First-principles data

Crystal  Symmetry  Case  Method  Formation energy [eV]
Mg3 O8 Sn5  Pm, No. 6  Sn(Mg)⁰ (site 2 of 3), 32-atom supercell, referenced to the pure elements  r2SCAN+D3(BJ)  4.5